Within PBE, GaAl5P3As3 (space group Cm) is found to have a calculated energy band gap of 1.46 eV.

Hf2ZrTiO8 (space group I-42m) was studied in LDA, where its calculated energy band gap equals 3.32 eV.